| Compound | Space group | Method | Remark | Result |
|---|---|---|---|---|
| IrNd3O7 | No. 14 | HSE06 | 4f levels left out | theoretical Eg 1.9 eV |
| Al4MnLa | No. 51 | r2SCAN | - | Drude plasma frequency 2.05 eV; Fermi-surface rms average of vF 3.26 ×10⁵ m/s; electrical resistivity times electron MFP 42.0 ×10⁻¹⁶ Ω m²; minimum plasma energy ħω_p 1.69 eV; ωp,max 2.44 eV; ρλ product along the best axis 32.0 ×10⁻¹⁶ Ω m² |